Computed values

compound & symmetry & method & ΔH_f [eV/atom] \\
\hline
Y₂GaGe & Amm2 & PBEsol & -0.88 \\